Calculations on a neutral H interstitial in diamond cubic Si (space group Fd-3m) (32-atom cell, from the pure elements) with SevenNet-l3i5 (machine-learned potential) yield a defect formation enthalpy ΔHf of 0.95 eV.
Calculations on WTaSTe3 (space group Pm) with WC yield an E_form of -0.31 eV per atom.
With DFT (PBE), we obtain for the (110) surface of MgPb (space group P4/mmm) (7.8 Å film) a density of states within about 0.2 eV of the Fermi energy of 0.588 states/eV per atom.
With DFT (PBEsol), we obtain for ordered Ga0.8Al0.2P (space group I-4m2) (remark: doubtful) a conduction-band effective mass of 0.34 m₀.
Calculations on Ge substituting for B in a sheet of BN (1 in 16) with DFT-LDA yield a total magnetization of the cell of 1 μ_B and a highest spin moment of any atom of 0.649 μ_B.
With PBE+D3(BJ), we obtain for a neutral Te-on-Bi antisite defect (site 2 of 3) in a sheet of Bi3SbSe2Te4 (periodic cell with 20 atoms) (remark: doubtful) a total magnetization of the cell of 0.427 μ_B and a highest spin moment of any atom of 0.131 μ_B.
Calculations on the (11-20) surface plane of Ge2SiC (space group R3m) (3.5 Å thick film) with DFT-LDA yield a theoretical minimum direct energy gap of 0.928 eV.
Calculations on the (100) surface plane of Sr2TiSnO6 (space group P4/mbm) (5.7 Å thick film) with optB88-vdW yield a theoretical E_gap of 2.70 eV.
Calculations on Ba2PbZn3O6 (space group C2) with DFT (PBE) yield an E_form of -1.73 eV per atom.
With SevenNet-0 (machine-learned potential), we obtain for SnSi2Ge3 (space group Imm2) a mean atomic volume of 24.1 Å³ per atom.
Calculations on a (111) film of PdAl2 (about 14 Å thick, with Ge for the outermost Al) with DFT (PBE) yield a mean nearest-neighbour (NN) spacing of 2.547 angstrom, a thickness excluding van der Waals radii of 11.71 angstrom and a separation between a replacement atom and the closest atom in the rest of the thin film of 2.530 angstrom.
Calculations on ordered W0.5Mo0.5N (space group P6_3/mmc) with PW91 yield a density of states within about 0.4 eV of the Fermi energy of 0.380 states/eV per atom.
With DFT (PBEsol), we obtain for Ga at the Mn position in rhodochrosite (MnCO3) (1/8 substitution) a theoretical largest gap near EF of 0.811 eV and a theoretical energy of the lowest unoccupied state relative to the highest occupied state of 0.114 eV.
With r2SCAN meta-GGA, we obtain for ordered Hg0.5Zn0.5S0.5Se0.5 (space group P3m1) a theoretical minimum direct energy gap of 0.639 eV.
Calculations on the (100) surface plane of tetragonal Sr2NiMoO6 (5.6 Å thick film) with DFT (PBE) (remark: not the ground state) yield a highest spin moment of any atom of 1.389 μ_B.
Calculations on the (001) surface of rock-salt HfC (space group Fm-3m) (4.6 Å film) with DFT (PBEsol) yield a surface energy of 2.09 J/m². Experiment gives HfC (phase not stated) a mean surface energy of 2.13 J/m² (1723 K, multiphase equilibrium).
Calculations on a 2D slab of tetradymite-type Sb2SeTe2 (space group R-3m) (N = 2 layers) with r2SCAN+D4 yield an electron affinity (EA) of 4.26 eV.
Calculations on the (001) surface plane of IrSi (space group P2_13) (4.7 Å thick film) with DFT (PBEsol) (remark: doubtful: the gap is so narrow that the bands may be crossed or inverted) yield a theoretical E_gap of 0.04 eV.
Calculations on a 2D slab of 1T-HfS2 (N = 5 layers) with PBE+D3(BJ) yield an electron affinity (EA) of 5.25 eV.
Calculations on a 2D slab of SnPbSe2 with HSEsol yield a theoretical E_gap of 1.39 eV.
With r2SCAN meta-GGA, we obtain for the neutral Al vacancy in ordered ScGa0.5Al0.5O3 (space group R3) (periodic cell with 40 atoms) a total magnetization of the cell of 3 μ_B and a highest spin moment of any atom of 0.485 μ_B.
Calculations on a 2D slab of LiAuI4 (space group P2_1/c) (N = 2 layers) with r2SCAN+D3(BJ) yield an electron affinity (EA) of 5.50 eV.
With DFT (PBE), we obtain for a neutral Ru-on-Ir antisite defect in RuIr (space group R-3m) (periodic cell with 32 atoms) an average outward displacement of the defect's nearest neighbors of -0.009 angstrom and a maximum host-atom displacement of 0.009 angstrom.
With DFT (PBEsol), we obtain for the (111) surface of α-Sn (space group Fd-3m) (11.3 Å film, hydrogen-capped) an electron affinity (EA) of 4.49 eV.
Calculations on MgYLu (space group C2) with DFT (PBEsol) yield an average distance d_avg from Y to the 12 nearest atoms of 3.380 angstrom and an average distance d_avg from Lu to the 12 nearest atoms of 3.379 angstrom.
With DFT (PBEsol), we obtain for ordered Cs0.5Rb0.5Cl (space group P4/mmm) a crystal density of 3.131 g/cc, a mean nearest-neighbour (NN) spacing of 3.372 angstrom, an average distance d_avg from Cs to the 6 nearest atoms of 3.372 angstrom and an average distance d_avg from Rb to the 6 nearest atoms of 3.372 angstrom.
Calculations on TiSiC2 (space group P-4m2) with DFT (PBEsol) yield a mixing energy relative to SiC and TiC in the F-43m structure of 171.6 meV atom⁻¹.
Calculations on a (001) surface slab of TiCu2 (roughly 9 angstroms thick, using the ordered phase's crystallographic axes) with DFT-LDA yield a work function Φ of 4.78 eV.
With DFT (PBEsol), we obtain for a neutral Al-on-B antisite defect (4-fold site) in InB5Al2N8 (space group I-4m2) (32-atom simulation cell, with respect to the elemental phases) a defect formation enthalpy ΔHf of -1.27 eV.
With DFT (PBEsol), we obtain for the neutral W vacancy in Ti3W3Sb2 (space group R32) (32-atom simulation cell, with respect to the elemental phases) a defect formation enthalpy ΔHf of 1.58 eV.
With CHGNet 0.3.0+D3(BJ) (machine-learned potential), we obtain for the (010) surface of HfO2 (space group Pca21) (10.0 Å film) a surface energy of 1.88 J/m².
With DFT (PBEsol), we obtain for Ge at the Si position (next to 1 Mo, 6 Si, 4 Ti and 1 W) in ordered TiW0.5Mo0.5Si2 (space group Pmm2) (with 12.5% germanium and +1.5% equibiaxial strain parallel to (001) in the ordered crystal's frame) a density of states within about 0.4 eV of the Fermi energy of 0.444 states/eV per atom.